In2Si2O7 in C2/m, +2% biaxial strain in the (001) plane, other dimensions held / CHGNet 0.3.0 (machine-learned potential) / strain energy E_s 8.791 meV per atom / mean biaxial stress (tension positive) 5.378 GPa
trigonal Hg2SSe in P3m1, (0001) plane strained biaxially by +1.2% / PET-OMat-S (machine-learned potential) / strain energy E_s 2.005 meV per atom / mean biaxial stress (tension positive) 0.930 GPa
3C-SiC in F-43m, +3% biaxial strain in the (110) plane, other dimensions held / PBEsol+D3(BJ) / strain energy E_s 31.87 meV per atom / mean biaxial stress (tension positive) 16.05 GPa
Cd2ZnTe3 in I-4m2, -1% biaxial strain in the (001) plane / Stillinger-Weber (force field) / strain energy E_s 1.409 meV per atom / mean biaxial stress (tension positive) -0.711 GPa
monoclinic ZrTiV2N4 in P2/m, (001) plane strained biaxially by -2.4% / MACE-MPA-0 (machine-learned potential) / strain energy E_s 12.95 meV per atom / mean biaxial stress (tension positive) -9.178 GPa
Hf2WVO8 in Cmmm, +2% biaxial strain in the (100) plane, other dimensions held / CHGNet 0.3.0 (machine-learned potential) / strain energy E_s 13.45 meV per atom / mean biaxial stress (tension positive) 8.599 GPa
tetragonal Pb5STe4 in I4/mmm, (001) plane strained biaxially by +2% / GGA-PBEsol / strain energy E_s 9.513 meV per atom / mean biaxial stress (tension positive) 2.277 GPa
stishovite (SiO2) in P42/mnm, -3% uniaxial strain along [100] / PET-OMat-S (machine-learned potential) / strain energy E_s 7.285 meV per atom / applied uniaxial stress (σ > 0 for tension) -10.18 GPa
monoclinic Nb5Ti3N8 in P2/m, under uniaxial strain of -1% in the [010] direction / GGA-PBEsol / strain energy E_s 1.137 meV per atom / applied uniaxial stress (σ > 0 for tension) -3.510 GPa
CdP4 in P21/c, +2.25% uniaxial strain along [001] / HSE (remark: doubtful: it includes the strain energy of another functional's geometry) / strain energy E_s 1.998 meV per atom
monoclinic Fe3CoB4 in Pm, -2.25% (001) biaxial strain, out-of-plane dimension fixed / PET-OMat-S (machine-learned potential) / strain energy E_s 16.70 meV per atom / mean biaxial stress (tension positive) -15.96 GPa
monoclinic Mg2SnGeO4 in Cm, under uniaxial strain of -2% in the [100] direction / rev-vdW-DF2 / strain energy E_s 2.516 meV per atom / applied uniaxial stress (σ > 0 for tension) -2.937 GPa
orthorhombic GaAl2Sb3 in Imm2, under uniaxial strain of +1% in the [010] direction / MACE-MPA-0 (machine-learned potential) / strain energy E_s 0.633 meV per atom / applied uniaxial stress (σ > 0 for tension) 0.678 GPa
orthorhombic Hf2ZrVO8 in Cmmm, (001) plane strained biaxially by -2.4% / r²SCAN (remark: doubtful) / strain energy E_s 17.12 meV per atom
rhombohedral TaNb4C5 in R-3m, (0001) plane strained biaxially by +4.5% / GGA-PBE / strain energy E_s 75.22 meV per atom / mean biaxial stress (tension positive) 22.44 GPa
monoclinic Sn2Ge3SiN8 in C2/m, uniaxial [100] strain of +1.6%, laterally clamped / MACE-MPA-0 (machine-learned potential) / strain energy E_s 3.102 meV per atom / applied uniaxial stress (σ > 0 for tension) 5.582 GPa